Calculated properties

With DFT (PBEsol), we obtain for W5RuPt4 [P4/mmm] a lowest q = 0 optical phonon frequency ν<sub>opt</sub> (minus sign if imaginary) of 50.29 cm^-1.